DFT results

Q: What does DFT-r2SCAN give for NiSeS (No. 198) (calculated at 300 K)?
A: The frequency below which heat is carried in 100 nm grains (50%) is 86 cm-1 and the frequency below which heat is carried in 100 nm grains (90%) is 152 cm-1.

Q: What does DFT-r2SCAN give for PtSrSbO6 (No. 149) (calculated at 300 K)?
A: The frequency below which heat is carried in 100 nm grains (50%) is 68 cm-1 and the frequency below which heat is carried in 100 nm grains (90%) is 163 cm-1.

Task: estimate the r²SCAN+rVV10 result for TaNSe (No. 166) (calculated at 600 K).
Answer: frequency below which heat is carried in 100 nm grains (50%) 93 cm-1 and frequency below which heat is carried in 100 nm grains (90%) 170 cm-1

Task: estimate the r²SCAN+rVV10 result for ZnCaSrSbAs (No. 36) (calculated at 600 K).
Answer: frequency below which heat is carried in 100 nm grains (50%) 53 cm-1 and frequency below which heat is carried in 100 nm grains (90%) 117 cm-1

Task: estimate the DFT-r2SCAN result for double perovskite NdSr2SbO6 (calculated at 300 K).
Answer: frequency below which heat is carried in 100 nm grains (50%) 64 cm-1 and frequency below which heat is carried in 100 nm grains (90%) 227 cm-1

Q: What does DFT-r2SCAN give for WDyB4 (No. 55) (calculated at 600 K)?
A: The frequency below which heat is carried in 100 nm grains (50%) is 104 cm-1 and the frequency below which heat is carried in 100 nm grains (90%) is 412 cm-1.

Q: What does DFT-r2SCAN give for TaLaCa2N4 (No. 31) (calculated at 300 K)?
A: The frequency below which heat is carried in 100 nm grains (50%) is 65 cm-1 and the frequency below which heat is carried in 100 nm grains (90%) is 199 cm-1.

Task: estimate the DFT-r2SCAN result for ytterbium orthoaluminate perovskite (calculated at 300 K).
Answer: frequency below which heat is carried in 100 nm grains (50%) 84 cm-1 and frequency below which heat is carried in 100 nm grains (90%) 412 cm-1

Task: estimate the r²SCAN+rVV10 result for CaBa2Se3 (No. 164) (calculated at 300 K).
Answer: frequency below which heat is carried in 100 nm grains (50%) 61 cm-1 and frequency below which heat is carried in 100 nm grains (90%) 115 cm-1

Task: estimate the DFT-r2SCAN result for Nd3NaGeS7 (No. 173) (calculated at 300 K).
Answer: frequency below which heat is carried in 100 nm grains (50%) 45 cm-1 and frequency below which heat is carried in 100 nm grains (90%) 123 cm-1

Task: estimate the DFT-r2SCAN result for Hf3Ge (No. 86) (calculated at 600 K).
Answer: frequency below which heat is carried in 100 nm grains (50%) 43 cm-1 and frequency below which heat is carried in 100 nm grains (90%) 104 cm-1

Q: What does DFT-r2SCAN give for neighborite (sodium magnesium trifluoride) (calculated at 300 K)?
A: The frequency below which heat is carried in 100 nm grains (50%) is 103 cm-1 and the frequency below which heat is carried in 100 nm grains (90%) is 411 cm-1.

Task: estimate the r²SCAN+U result for MgMn2O4 (magnesium manganese(III) oxide) (No. 88) (calculated at 600 K).
Answer: frequency below which heat is carried in 100 nm grains (50%) 101 cm-1 and frequency below which heat is carried in 100 nm grains (90%) 296 cm-1

Task: estimate the DFT-r2SCAN result for AlGaAg2O4 (No. 164) (calculated at 300 K).
Answer: frequency below which heat is carried in 100 nm grains (50%) 129 cm-1 and frequency below which heat is carried in 100 nm grains (90%) 354 cm-1

Q: What does DFT-r2SCAN give for Ta2Ba2O7 (No. 63) (calculated at 600 K)?
A: The frequency below which heat is carried in 100 nm grains (50%) is 113 cm-1 and the frequency below which heat is carried in 100 nm grains (90%) is 383 cm-1.

Task: estimate the DFT-r2SCAN result for monazite-type CaSO4 (P21/c) (at 300 K).
Answer: frequency below which heat is carried in 100 nm grains (50%) 78 cm-1 and frequency below which heat is carried in 100 nm grains (90%) 232 cm-1

Q: What does DFT-r2SCAN give for PaPtMnO6 (No. 15) (calculated at 600 K)?
A: The frequency below which heat is carried in 100 nm grains (50%) is 68 cm-1 and the frequency below which heat is carried in 100 nm grains (90%) is 303 cm-1.

Task: estimate the DFT-r2SCAN result for WGdO4Cl (No. 12) (calculated at 300 K).
Answer: frequency below which heat is carried in 100 nm grains (50%) 44 cm-1 and frequency below which heat is carried in 100 nm grains (90%) 227 cm-1

Q: What does DFT-r2SCAN give for SrSc2O4 (strontium scandate) (No. 227) (calculated at 600 K)?
A: The frequency below which heat is carried in 100 nm grains (50%) is 85 cm-1 and the frequency below which heat is carried in 100 nm grains (90%) is 258 cm-1.

Q: What does r²SCAN+rVV10 give for NaNdSe2 (R-3m) (at 300 K)?
A: The frequency below which heat is carried in 100 nm grains (50%) is 69 cm-1 and the frequency below which heat is carried in 100 nm grains (90%) is 138 cm-1.

Q: What does DFT-r2SCAN give for tongbaite (trichromium dicarbide) (calculated at 600 K)?
A: The frequency below which heat is carried in 100 nm grains (50%) is 148 cm-1 and the frequency below which heat is carried in 100 nm grains (90%) is 286 cm-1.

Q: What does DFT-r2SCAN give for CsAlF4·2H2O (C2/c) (at 300 K)?
A: The frequency below which heat is carried in 100 nm grains (50%) is 49 cm-1 and the frequency below which heat is carried in 100 nm grains (90%) is 357 cm-1.

Task: estimate the r²SCAN+U result for PtMnSbO6 (No. 15) (calculated at 300 K).
Answer: frequency below which heat is carried in 100 nm grains (50%) 98 cm-1 and frequency below which heat is carried in 100 nm grains (90%) 242 cm-1

Task: estimate the r²SCAN+rVV10 result for MoWTeSe3 (No. 187) (calculated at 600 K).
Answer: frequency below which heat is carried in 100 nm grains (50%) 75 cm-1 and frequency below which heat is carried in 100 nm grains (90%) 120 cm-1